Relaxed structures from a DFT study of interstitial H near the interface of Si3N4 on the polar faces of GaN

They can include metastable forms and reference structures, such as a clean host or a free molecule. Learned potentials proposed many of the starting structures, and made any amorphous part.

A periodic cell (Ga75H22N146Si50, charge -1), relaxed in r2SCAN:
293
Lattice="11.4786 0 0 -0.4415 11.4701 0 -0.2932 -0.2245 23.9293" pbc="T T T"
H 7.246 10.289 0.015
N 10.153 1.223 0.44
N 0.024 6.62 0.541
N 9.173 4.394 0.682
N 1.683 0.422 0.83
N 6.986 1.955 0.786
N 3.831 2.705 0.837
N 0.755 3.558 0.834
N 6.124 4.97 0.761
N 2.165 8.846 0.819
N 10.534 9.625 0.772
N 4.295 11.083 0.778
N 3.055 5.765 0.851
N 8.297 7.345 0.921
N 5.259 8.068 0.884
N 7.413 10.395 1.004
Ga 8.73 2.488 1.25
Ga 10.128 7.83 1.342
Ga 9.228 10.962 1.311
Ga 6.524 0.264 1.441
Ga 0.4 1.668 1.352
Ga 5.686 3.16 1.406
Ga 10.941 4.864 1.415
Ga 4.747 6.252 1.411
Ga 1.781 7.018 1.353
Ga 0.839 10.172 1.375
Ga 3.368 0.892 1.452
Ga 2.578 4.078 1.462
Ga 7.838 5.55 1.456
Ga 3.914 9.328 1.486
Ga 6.992 8.605 1.55
N 0.357 1.73 3.324
N 8.794 2.491 3.261
N 10.965 4.817 3.33
N 1.696 7.077 3.334
N 10.104 7.833 3.299
N 0.818 10.11 3.346
N 9.221 10.926 3.285
N 6.533 0.185 3.392
N 3.477 0.935 3.397
N 5.655 3.247 3.363
N 2.572 3.992 3.401
N 7.872 5.535 3.372
N 4.816 6.306 3.378
N 3.914 9.353 3.402
N 7 8.602 3.451
Ga 1.684 0.439 3.979
Ga 10.093 1.226 3.983
Ga 7.012 1.982 3.963
Ga 3.902 2.721 4.027
Ga 0.804 3.496 3.992
Ga 9.209 4.254 3.978
Ga 6.1 5.016 4.02
Ga 3.026 5.796 3.982
Ga -0.047 6.587 4.001
Ga 8.346 7.322 4.007
Ga 2.126 8.848 4.01
Ga 10.533 9.634 3.965
Ga 7.456 10.415 4
Ga 5.231 8.073 4.059
Ga 4.347 11.145 4.057
N 1.698 0.447 5.941
N 10.1 1.212 5.938
N 7.013 1.969 5.929
N 0.817 3.496 5.941
N 9.217 4.258 5.922
N 3.03 5.795 5.94
N -0.053 6.56 5.937
N 8.336 7.326 5.939
N 2.143 8.858 5.95
N 10.535 9.629 5.916
N 7.459 10.4 5.944
N 3.909 2.728 5.972
N 6.116 5.016 5.958
N 5.235 8.085 5.989
N 4.354 11.145 5.997
Ga 6.573 0.189 6.615
Ga 3.454 0.95 6.624
Ga 0.388 1.715 6.616
Ga 8.77 2.475 6.588
Ga 5.68 3.226 6.598
Ga 2.585 4.012 6.595
Ga 10.983 4.771 6.581
Ga 7.888 5.535 6.563
Ga 4.791 6.29 6.604
Ga 1.718 7.075 6.591
Ga 10.105 7.847 6.566
Ga 7.013 8.617 6.585
Ga 3.9 9.358 6.62
Ga 0.824 10.137 6.596
Ga 9.222 10.899 6.597
N 8.77 2.475 8.533
N 5.678 3.218 8.545
N 2.594 4.012 8.546
N 10.995 4.767 8.524
N 7.885 5.54 8.495
N 4.801 6.283 8.546
N 1.725 7.08 8.528
N 10.108 7.845 8.488
N 7.014 8.626 8.526
N 0.844 10.136 8.542
N 9.236 10.895 8.538
N 6.575 0.171 8.573
N 3.462 0.95 8.574
N 0.407 1.714 8.577
N 3.902 9.346 8.554
Ga 9.213 4.275 9.136
Ga -0.047 6.575 9.126
Ga 8.341 7.332 9.112
Ga 10.107 1.205 9.2
Ga 7.009 1.96 9.205
Ga 3.905 2.736 9.218
Ga 0.846 3.504 9.225
Ga 6.135 5.002 9.16
Ga 3.022 5.795 9.2
Ga 5.25 8.08 9.152
Ga 2.136 8.856 9.239
Ga 10.567 9.617 9.191
Ga 7.495 10.391 9.239
Ga 4.342 11.128 9.191
Ga 1.714 0.42 9.277
N -0.046 6.59 11.042
N 8.336 7.345 11.023
N 10.105 1.247 11.123
N 9.202 4.312 11.059
N 6.141 4.973 11.107
N 3.018 5.807 11.142
N 5.262 8.056 11.084
N 10.599 9.596 11.1
N 4.32 11.088 11.124
N 7.007 1.948 11.168
N 3.9 2.748 11.17
N 0.852 3.541 11.196
N 2.136 8.848 11.193
N 7.541 10.404 11.214
N 1.73 0.422 11.251
Ga 10.969 4.841 11.649
Ga 8.796 2.523 11.725
Ga 7.873 5.602 11.714
Ga 4.81 6.256 11.703
Ga 10.097 7.856 11.682
Ga 7.03 8.603 11.71
Ga 6.542 0.13 11.754
Ga 3.503 0.945 11.85
Ga 0.383 1.728 11.841
Ga 5.674 3.205 11.776
Ga 1.674 7.059 11.809
Ga 3.924 9.281 11.755
Ga 2.606 4.054 11.912
Ga 9.394 10.958 11.942
Ga 0.82 10.121 12.032
H 10.69 11.013 13.032
H 0.319 1.75 13.378
H 3.786 1.143 13.452
N 6.058 0.001 13.57
N 8.903 2.942 13.581
N 10.781 5.187 13.583
N 8.072 5.775 13.632
N 4.995 6.098 13.602
N 9.989 7.813 13.598
N 6.97 8.269 13.596
N 1.394 7.114 13.737
N 5.537 3.146 13.846
N 2.921 4.268 13.799
N 4.048 8.672 13.752
H -0.031 4.528 14.014
N 1.557 9.798 13.983
N 8.91 0.057 14.078
H 6.508 3.373 14.095
Si 9.131 4.565 14.085
Si 8.394 7.421 14.137
H 4.252 9.612 14.129
Si 5.483 7.604 14.194
Si 4.53 4.644 14.346
Si -0.231 6.832 14.25
H 0.409 2.681 14.451
Si 2.368 8.33 14.484
H 9.234 10.999 14.529
Si 5.499 1.332 14.565
Si 6.883 11.218 14.685
Si 8.75 1.723 14.773
N 0.521 3.399 15.18
Si 0.838 10.586 15.244
N 7.135 1.425 15.332
Si 2.146 3.895 15.267
N 1.459 0.797 15.51
N 10.625 10.624 15.718
N 3.333 2.714 15.847
N 9.184 4.341 15.757
N 4.583 0.424 15.918
N 5.675 7.632 15.912
N 8.456 7.871 15.851
N 6.52 10.164 15.949
N 10.04 1.845 15.961
N -0.406 6.79 16.011
N 4.681 4.809 16.084
Si 10.584 3.46 16.189
N 2.784 8.027 16.179
Si -0.162 0.792 16.289
Si 2.961 1.154 16.285
H 9.03 5.138 16.358
N 1.933 5.247 16.401
Si 7.014 8.585 16.437
Si 9.789 7.59 16.895
Si 4.355 7.912 16.907
N 1.271 10.031 16.905
Si 5.213 10.848 16.931
H 6.365 2.024 17.042
Si 4.505 3.316 16.977
Si 0.479 5.748 17.15
Si 3.429 5.377 17.201
Si -0.375 10.194 17.322
N 11.048 4.211 17.627
Si 2.483 9.153 17.601
N 4.22 9.552 17.559
N 5.657 2.335 17.722
H 6.788 6.036 17.84
N 2.546 1.344 17.936
N -0.167 0.311 18.027
N 10.294 8.905 17.959
N 9.375 6.436 18.087
N 4.049 6.677 18.105
N 6.83 0.104 18.18
N 3.47 3.986 18.199
N 7.073 8.752 18.156
H 1.976 0.616 18.34
H 8.738 2.13 18.636
N 0.587 6.735 18.593
Si 7.908 5.984 18.792
Si 2.64 2.721 18.938
Si 7.35 10.347 18.881
Si 5.898 1.261 19.147
N 9.617 2.197 19.145
Si 10.042 3.878 19.06
N 8.334 4.418 19.334
N 2.082 8.836 19.344
Si 10.338 0.674 19.431
Si 10.545 6.505 19.37
N 8.954 10.659 19.519
Si 6.482 8.112 19.718
Si 10.09 9.285 19.655
Si 4.256 6.264 19.824
Si 1.585 7.256 19.945
N 4.954 -0.073 19.955
N 1.265 3.017 19.968
N 3.773 2.297 20.135
N 10.902 4.973 20.086
N 5.408 4.89 20.17
N 2.545 5.847 20.277
N 7.479 6.848 20.251
N 9.882 7.758 20.327
N 4.875 7.909 20.277
N 6.617 9.741 20.319
N 6.374 2.463 20.366
Si 7.094 4.026 20.433
N 2.12 0.305 20.517
Si 1.1 4.644 20.613
N -0.049 9.875 20.617
Si 1.697 10.05 20.59
Si 3.753 0.733 20.796
Si 4.872 3.357 20.753
Si 4.761 9.725 20.802
N 10.97 0.923 21.146
Si 1.11 1.587 21.057
H -0.406 10.692 21.129
Si 8.674 7.36 21.472
H 0.149 8.223 21.529
N 0.688 7.357 21.57
N 3.119 9.862 21.682
Si 7.241 10.084 21.915
N 8.345 0.275 22.153
N 7.35 4.287 22.172
N 0.757 4.82 22.324
N 8.185 8.735 22.322
N 4.504 3.626 22.415
N 9.528 6.016 22.369
N 5.513 10.136 22.405
H 7.548 0.81 22.52
N 4.062 0.927 22.473
Si 9.788 1.248 22.502
N 1.661 2.291 22.539
N 10.107 3.024 22.521
H 5.485 6.108 22.565
Si -0.18 6.227 22.649
Si 8.955 4.384 22.836
Si 5.775 4.709 22.942
Si 3.415 2.395 23.045
Si 0.368 3.342 23.043
Si 4.035 10.816 22.958
H 1.933 8.621 23.726
H 10.169 9.385 23.68
H 7.949 7.272 23.84
H 5.003 7.897 23.793

A periodic cell (Ga75H22N146Si50, charge -1), relaxed in r2SCAN:
293
Lattice="11.4786 0 0 -0.4415 11.4701 0 -0.2932 -0.2245 23.9293" pbc="T T T"
H 7.235 10.31 0.022
N 10.159 1.237 0.447
N 0.031 6.634 0.547
N 9.182 4.409 0.69
N 1.684 0.437 0.839
N 6.991 1.971 0.797
N 3.836 2.719 0.842
N 0.76 3.571 0.839
N 6.131 4.986 0.768
N 2.166 8.861 0.829
N 10.537 9.64 0.78
N 4.302 11.095 0.785
N 3.056 5.782 0.863
N 8.302 7.361 0.926
N 5.263 8.083 0.892
N 7.415 10.409 1.01
Ga 8.736 2.504 1.253
Ga 10.133 7.844 1.347
Ga 9.23 10.977 1.315
Ga 6.527 0.279 1.449
Ga 0.402 1.684 1.359
Ga 5.69 3.176 1.409
Ga 10.949 4.88 1.42
Ga 4.751 6.266 1.415
Ga 1.782 7.034 1.365
Ga 0.839 10.187 1.384
Ga 3.371 0.906 1.454
Ga 2.582 4.091 1.465
Ga 7.845 5.566 1.461
Ga 3.915 9.343 1.492
Ga 6.997 8.62 1.558
N 0.354 1.745 3.335
N 8.794 2.509 3.268
N 10.965 4.838 3.339
N 1.691 7.094 3.349
N 10.103 7.851 3.308
N 9.217 10.942 3.293
N 6.531 0.201 3.399
N 3.472 0.952 3.403
N 5.652 3.264 3.367
N 2.569 4.007 3.405
N 7.872 5.555 3.38
N 4.813 6.321 3.383
N 3.907 9.368 3.41
N 0.812 10.127 3.356
N 6.999 8.617 3.46
Ga 1.68 0.453 3.988
Ga 10.089 1.241 3.991
Ga 7.01 2 3.962
Ga 3.899 2.738 4.029
Ga 0.801 3.514 3.997
Ga 9.208 4.272 3.982
Ga 6.099 5.034 4.021
Ga 3.022 5.811 3.985
Ga -0.054 6.608 4.017
Ga 8.349 7.34 4.019
Ga 2.119 8.866 4.021
Ga 10.528 9.652 3.975
Ga 7.453 10.432 4.008
Ga 5.227 8.087 4.06
Ga 4.342 11.161 4.057
N 10.089 1.226 5.949
N 7.004 1.99 5.928
N 0.807 3.516 5.948
N 9.212 4.28 5.928
N 3.019 5.809 5.946
N 10.524 9.652 5.93
N 1.686 0.459 5.956
N 3.9 2.745 5.975
N 6.111 5.035 5.958
N -0.069 6.589 5.959
N 8.339 7.349 5.956
N 5.223 8.098 5.99
N 2.127 8.878 5.966
N 7.451 10.418 5.956
N 4.342 11.162 5.996
Ga 6.559 0.211 6.608
Ga 3.445 0.968 6.625
Ga 0.378 1.736 6.619
Ga 8.76 2.497 6.585
Ga 5.671 3.246 6.598
Ga 2.575 4.026 6.603
Ga 10.977 4.794 6.591
Ga 7.88 5.556 6.567
Ga 4.781 6.301 6.604
Ga 1.709 7.089 6.598
Ga 10.1 7.884 6.605
Ga 7 8.63 6.584
Ga 3.891 9.375 6.615
Ga 0.803 10.153 6.622
Ga 9.212 10.915 6.615
N 8.756 2.503 8.528
N 5.665 3.238 8.543
N 10.989 4.798 8.536
N 7.874 5.567 8.497
N 4.784 6.286 8.545
N 1.714 7.091 8.535
N 10.105 7.912 8.548
N 6.991 8.632 8.521
N 3.886 9.36 8.547
N 6.548 0.197 8.563
N 3.446 0.967 8.573
N 0.389 1.734 8.579
N 2.578 4.019 8.555
N 0.809 10.147 8.585
N 9.211 10.914 8.567
Ga 9.203 4.304 9.131
Ga -0.06 6.608 9.144
Ga 8.33 7.355 9.125
Ga 5.226 8.083 9.143
Ga 10.087 1.237 9.191
Ga 6.996 1.983 9.199
Ga 3.898 2.748 9.228
Ga 0.831 3.519 9.238
Ga 6.125 5.016 9.169
Ga 3.008 5.8 9.205
Ga 2.129 8.864 9.228
Ga 7.445 10.399 9.21
Ga 4.318 11.142 9.188
Ga 1.701 0.443 9.275
Ga 10.538 9.689 9.301
N 9.199 4.347 11.045
N 8.34 7.372 11.028
N 10.074 1.266 11.11
N 6.136 4.978 11.116
N 2.993 5.796 11.145
N -0.067 6.645 11.059
N 5.224 8.036 11.067
N 4.279 11.09 11.117
N 1.702 0.423 11.232
N 7.005 1.967 11.156
N 3.897 2.748 11.176
N 0.826 3.537 11.221
N 2.138 8.835 11.182
N 7.437 10.389 11.171
N 10.542 9.753 11.325
Ga 6.48 0.159 11.73
Ga 8.788 2.572 11.716
Ga 10.958 4.874 11.654
Ga 7.867 5.619 11.728
Ga 4.787 6.238 11.716
Ga 10.074 7.908 11.739
Ga 6.981 8.572 11.711
Ga 0.356 1.719 11.839
Ga 5.669 3.202 11.798
Ga 1.668 7.052 11.821
Ga 3.928 9.279 11.759
Ga 3.468 0.95 11.88
Ga 2.597 4.041 11.925
Ga 9.128 11.049 11.915
Ga 0.918 10.111 12.007
H 3.572 1.031 13.435
H 0.274 1.561 13.38
N 6.895 8.004 13.508
N 6.176 0.032 13.556
N 8.989 2.973 13.553
N 10.819 5.202 13.588
N 8.093 5.713 13.634
N 4.916 6.028 13.611
N 9.961 7.794 13.63
N 1.39 7.13 13.742
N 4.041 8.646 13.746
N 2.924 4.202 13.802
H 7.659 9.805 13.848
N 9.206 0.237 13.862
N 5.594 3.101 13.891
H 0.018 4.545 14.005
N 1.551 9.814 13.968
H 6.555 3.406 14.096
Si 9.187 4.561 14.092
Si 8.361 7.353 14.143
H 4.285 9.567 14.143
Si 5.442 7.511 14.202
Si -0.231 6.84 14.264
Si 4.53 4.57 14.369
H 9.445 11.133 14.393
H 0.434 2.67 14.468
Si 2.37 8.337 14.487
Si 7.129 10.992 14.488
Si 5.781 1.298 14.649
Si 8.885 1.743 14.727
N 0.545 3.405 15.171
N 7.353 1.368 15.341
Si 2.164 3.887 15.283
Si 0.896 10.604 15.265
N 1.54 0.806 15.527
N 10.676 10.66 15.697
N 9.227 4.341 15.763
N 8.438 7.835 15.847
N 4.701 0.475 15.913
N 3.366 2.745 15.879
N 5.672 7.624 15.91
N 6.584 10.176 15.944
N 10.118 1.857 15.977
N -0.392 6.797 16.019
N 4.712 4.818 16.098
Si 10.625 3.47 16.205
N 2.793 8.042 16.18
Si -0.085 0.817 16.308
Si 3.056 1.171 16.278
H 9.048 5.131 16.366
N 1.954 5.254 16.404
Si 7.013 8.59 16.43
Si 9.783 7.586 16.888
Si 4.366 7.928 16.906
N 1.287 10.026 16.91
Si 5.298 10.862 16.907
Si 4.545 3.336 17.003
H 6.443 2.071 17.082
Si 3.45 5.385 17.205
Si 0.504 5.766 17.156
Si -0.364 10.197 17.307
N 4.248 9.579 17.535
N 11.086 4.226 17.638
Si 2.515 9.173 17.609
N 5.712 2.366 17.743
N 2.625 1.337 17.938
H 6.803 6.034 17.852
N 10.291 8.914 17.94
N -0.128 0.309 18.032
N 9.391 6.438 18.092
N 4.057 6.693 18.109
N 6.867 0.116 18.193
N 3.499 4.002 18.22
N 7.084 8.749 18.158
H 2.08 0.591 18.344
H 8.794 2.131 18.585
N 0.605 6.755 18.598
Si 7.925 5.988 18.801
Si 2.672 2.723 18.941
Si 7.375 10.347 18.88
N 9.647 2.203 19.137
Si 10.068 3.886 19.066
Si 5.935 1.265 19.159
N 8.358 4.424 19.347
N 2.112 8.849 19.349
Si 10.365 0.679 19.428
Si 10.564 6.514 19.371
N 8.98 10.665 19.517
Si 10.111 9.293 19.645
Si 6.5 8.117 19.72
Si 4.273 6.273 19.826
Si 1.605 7.269 19.949
N 4.981 -0.063 19.966
N 1.288 3.023 19.966
N 10.926 4.984 20.091
N 3.791 2.309 20.153
N 5.428 4.9 20.18
N 2.561 5.858 20.284
N 7.497 6.855 20.259
N 9.9 7.769 20.325
N 4.894 7.917 20.282
N 6.641 9.745 20.324
N 6.395 2.47 20.386
Si 7.115 4.033 20.442
N 2.144 0.315 20.523
Si 1.124 4.653 20.615
N -0.027 9.883 20.607
Si 1.719 10.06 20.593
Si 3.777 0.743 20.804
Si 4.893 3.367 20.764
Si 4.784 9.735 20.807
N 10.989 0.933 21.148
Si 1.13 1.596 21.058
H -0.388 10.697 21.12
Si 8.694 7.371 21.474
H 0.164 8.235 21.534
N 0.706 7.371 21.576
N 3.14 9.872 21.689
Si 7.263 10.09 21.919
N 8.364 0.283 22.153
N 7.364 4.301 22.183
N 0.775 4.83 22.328
N 8.208 8.744 22.331
N 4.519 3.639 22.425
N 9.546 6.027 22.372
N 5.534 10.145 22.413
H 7.562 0.822 22.5
N 4.079 0.938 22.484
Si 9.803 1.259 22.501
N 1.674 2.302 22.543
N 10.12 3.035 22.525
H 5.499 6.124 22.571
Si -0.163 6.238 22.651
Si 8.969 4.398 22.841
Si 5.788 4.725 22.947
Si 3.428 2.407 23.049
Si 0.38 3.353 23.046
Si 4.053 10.825 22.963
H 1.932 8.634 23.736
H 10.169 9.398 23.689
H 7.955 7.293 23.845
H 5.008 7.914 23.802

A periodic cell (Ga75H22N146Si50, net moment 1 μB), relaxed in r2SCAN:
293
Lattice="11.4786 0 0 -0.4415 11.4701 0 -0.2932 -0.2245 23.9293" pbc="T T T"
H 7.239 10.298 0.021
N 10.161 1.232 0.436
N 0.033 6.635 0.54
N 9.181 4.409 0.684
N 1.685 0.434 0.828
N 6.989 1.968 0.784
N 3.836 2.717 0.841
N 0.759 3.57 0.837
N 6.131 4.982 0.769
N 2.166 8.86 0.83
N 10.537 9.637 0.781
N 4.299 11.093 0.781
N 3.056 5.779 0.855
N 8.301 7.358 0.926
N 5.262 8.08 0.892
N 7.414 10.405 1.009
Ga 8.731 2.5 1.259
Ga 9.231 10.973 1.321
Ga 0.402 1.678 1.362
Ga 5.692 3.171 1.416
Ga 10.947 4.878 1.426
Ga 4.748 6.265 1.421
Ga 1.785 7.032 1.369
Ga 10.133 7.844 1.354
Ga 0.839 10.186 1.388
Ga 6.529 0.278 1.452
Ga 3.366 0.903 1.461
Ga 2.582 4.092 1.47
Ga 7.845 5.565 1.468
Ga 3.914 9.339 1.496
Ga 6.995 8.616 1.564
N 0.353 1.743 3.334
N 8.791 2.508 3.268
N 10.964 4.834 3.342
N 10.103 7.849 3.312
N 9.217 10.94 3.295
N 6.53 0.2 3.4
N 3.47 0.95 3.405
N 5.652 3.261 3.37
N 2.568 4.005 3.408
N 7.872 5.553 3.384
N 4.811 6.318 3.386
N 1.69 7.091 3.351
N 3.907 9.366 3.412
N 0.812 10.126 3.359
N 6.998 8.615 3.465
Ga 1.678 0.452 3.992
Ga 10.087 1.24 3.99
Ga 7.01 1.998 3.968
Ga 3.898 2.736 4.03
Ga 0.8 3.51 4
Ga 9.207 4.268 3.988
Ga 6.099 5.031 4.025
Ga 3.021 5.809 3.989
Ga -0.055 6.604 4.018
Ga 8.349 7.338 4.023
Ga 2.119 8.864 4.022
Ga 10.527 9.649 3.978
Ga 7.454 10.43 4.01
Ga 5.226 8.085 4.062
Ga 4.342 11.159 4.057
N 7.004 1.988 5.937
N 9.212 4.274 5.94
N 10.524 9.648 5.939
N 1.685 0.459 5.962
N 10.089 1.225 5.954
N 3.901 2.744 5.979
N 0.808 3.511 5.956
N 6.112 5.033 5.967
N 3.021 5.805 5.952
N -0.068 6.583 5.967
N 8.339 7.346 5.965
N 5.224 8.097 5.996
N 2.128 8.876 5.972
N 7.45 10.416 5.961
N 4.342 11.161 6
Ga 6.558 0.21 6.605
Ga 3.444 0.967 6.619
Ga 0.373 1.732 6.622
Ga 8.761 2.491 6.591
Ga 5.671 3.243 6.596
Ga 2.575 4.023 6.601
Ga 10.977 4.788 6.59
Ga 7.881 5.553 6.566
Ga 4.782 6.301 6.601
Ga 1.711 7.086 6.591
Ga 10.1 7.879 6.602
Ga 7.001 8.63 6.581
Ga 3.892 9.374 6.612
Ga 0.804 10.152 6.619
Ga 9.211 10.915 6.61
N 8.756 2.495 8.548
N 7.876 5.564 8.51
N 1.717 7.087 8.54
N 6.993 8.633 8.531
N 6.546 0.196 8.569
N 3.445 0.969 8.576
N 0.381 1.73 8.597
N 5.664 3.237 8.552
N 2.577 4.019 8.563
N 10.991 4.789 8.551
N 4.787 6.29 8.553
N 10.105 7.904 8.564
N 3.889 9.36 8.556
N 0.81 10.149 8.597
N 9.207 10.914 8.574
Ga 9.202 4.296 9.124
Ga -0.052 6.598 9.124
Ga 8.324 7.355 9.109
Ga 5.23 8.085 9.138
Ga 10.084 1.224 9.209
Ga 6.991 1.978 9.195
Ga 3.896 2.749 9.218
Ga 0.834 3.509 9.236
Ga 6.123 5.015 9.156
Ga 3.014 5.798 9.195
Ga 2.131 8.861 9.211
Ga 7.443 10.406 9.205
Ga 4.318 11.147 9.177
Ga 1.703 0.45 9.268
Ga 10.534 9.693 9.281
N 8.338 7.372 11.045
N 10.066 1.238 11.15
N 9.199 4.339 11.059
N 6.139 4.983 11.119
N -0.055 6.627 11.064
N 5.245 8.046 11.084
N 4.273 11.1 11.117
N 1.712 0.434 11.249
N 6.995 1.962 11.172
N 3.896 2.756 11.179
N 0.833 3.525 11.246
N 3.007 5.8 11.15
N 2.145 8.831 11.181
N 7.427 10.4 11.176
N 10.536 9.746 11.355
Ga 10.965 4.852 11.628
Ga 10.093 7.896 11.623
Ga 6.47 0.159 11.735
Ga 8.777 2.556 11.702
Ga 7.869 5.612 11.692
Ga 4.798 6.252 11.704
Ga 6.993 8.6 11.691
Ga 3.932 9.292 11.732
Ga 0.349 1.707 11.849
Ga 5.666 3.212 11.776
Ga 1.687 7.051 11.8
Ga 3.478 0.964 11.87
Ga 2.608 4.047 11.921
Ga 0.921 10.12 11.956
Ga 9.101 11.031 11.977
H 3.659 1.099 13.447
H 0.242 1.54 13.399
N 6.072 -0.007 13.569
N 8.985 2.943 13.558
N 10.8 5.211 13.587
N 8.133 5.785 13.623
N 5.019 6.1 13.609
N 10.016 7.826 13.642
N 6.972 8.275 13.596
N 1.425 7.116 13.749
N 2.95 4.283 13.806
N 4.058 8.683 13.754
N 9.013 0 13.91
N 5.579 3.131 13.888
H 10.224 8.787 13.92
H -0.005 4.535 13.991
N 1.552 9.784 13.965
H 6.553 3.383 14.1
Si 9.162 4.552 14.088
H 4.274 9.629 14.111
Si 8.328 7.389 14.173
Si 5.479 7.611 14.2
Si -0.141 6.758 14.301
H 0.441 2.672 14.433
Si 4.558 4.645 14.36
Si 2.404 8.331 14.491
Si 5.65 1.333 14.602
Si 6.995 11.177 14.584
Si 8.875 1.636 14.66
H 9.829 10.646 15.11
N 0.55 3.399 15.151
N 7.285 1.375 15.291
Si 2.177 3.906 15.269
Si 0.961 10.603 15.251
N 1.543 0.793 15.538
N 10.693 10.656 15.685
N 9.205 4.335 15.756
N 8.487 7.893 15.846
N 4.67 0.47 15.921
N 10.116 1.822 15.914
N 3.363 2.749 15.862
N 5.701 7.649 15.913
N 6.595 10.182 15.917
N -0.384 6.784 16.025
N 4.709 4.842 16.093
Si 10.605 3.454 16.173
N 2.804 8.039 16.181
Si -0.045 0.875 16.331
Si 3.059 1.186 16.297
H 9.06 5.125 16.371
N 1.949 5.256 16.402
Si 7.032 8.61 16.443
Si 9.801 7.572 16.914
Si 4.383 7.929 16.913
N 1.266 10.013 16.888
Si 5.286 10.87 16.914
Si 4.545 3.353 16.989
H 6.434 2.075 17.068
Si 3.448 5.399 17.206
Si 0.504 5.735 17.177
Si -0.354 10.199 17.358
N 4.244 9.585 17.524
N 11.072 4.201 17.615
Si 2.512 9.164 17.605
N 5.703 2.372 17.723
H 6.812 6.039 17.834
N 2.597 1.359 17.933
N 10.281 8.92 17.939
N -0.131 0.317 18.013
N 9.392 6.427 18.093
N 4.065 6.701 18.108
N 6.856 0.124 18.175
N 3.496 4.01 18.203
N 7.09 8.77 18.154
H 2.128 0.594 18.394
H 8.757 2.126 18.611
N 0.597 6.751 18.591
Si 7.917 5.982 18.802
Si 2.677 2.739 18.945
Si 7.368 10.365 18.885
N 9.643 2.199 19.107
Si 10.057 3.881 19.059
Si 5.912 1.278 19.155
N 8.355 4.42 19.34
N 2.099 8.853 19.33
Si 10.359 0.689 19.442
Si 10.564 6.504 19.385
N 8.981 10.675 19.498
Si 6.502 8.127 19.726
Si 10.095 9.294 19.664
Si 4.28 6.273 19.833
N 4.974 -0.066 19.947
Si 1.603 7.268 19.949
N 1.299 3.029 19.964
N 3.82 2.297 20.12
N 10.929 4.97 20.075
N 5.428 4.898 20.165
N 7.496 6.859 20.248
N 2.564 5.861 20.271
N 9.892 7.766 20.318
N 4.894 7.925 20.273
N 6.641 9.756 20.319
N 6.402 2.47 20.374
Si 7.118 4.031 20.448
N 2.142 0.32 20.503
Si 1.126 4.651 20.623
N -0.032 9.893 20.588
Si 1.719 10.065 20.589
Si 3.777 0.738 20.801
Si 4.898 3.367 20.764
Si 4.779 9.74 20.807
N 10.991 0.938 21.131
Si 1.132 1.601 21.058
H -0.388 10.71 21.104
Si 8.69 7.367 21.481
H 0.16 8.231 21.522
N 0.701 7.368 21.556
N 3.135 9.878 21.673
Si 7.257 10.1 21.923
N 8.361 0.289 22.139
N 7.363 4.303 22.177
N 0.772 4.83 22.323
N 8.206 8.752 22.311
N 4.515 3.638 22.416
N 9.546 6.025 22.359
N 5.525 10.15 22.401
H 7.562 0.829 22.498
N 4.076 0.939 22.473
Si 9.801 1.258 22.518
N 1.676 2.305 22.535
N 10.121 3.035 22.514
H 5.495 6.116 22.562
Si -0.163 6.239 22.662
Si 8.968 4.394 22.846
Si 0.378 3.353 23.049
Si 5.785 4.722 22.956
Si 4.048 10.829 22.969
Si 3.428 2.406 23.055
H 1.931 8.633 23.738
H 10.176 9.399 23.689
H 7.95 7.281 23.846
H 5.006 7.907 23.802
